{"formula": "orthorhombic Sr3Zn6Ga3PbGe2", "sg": "Fmm2", "xc": "LDA", "remark": "doubtful: it includes the strain energy of another functional's geometry", "mixing enthalpy with respect to I4mm SrZn2GaGe and I4mm SrZn2GaPb [meV per atom]": -0.871}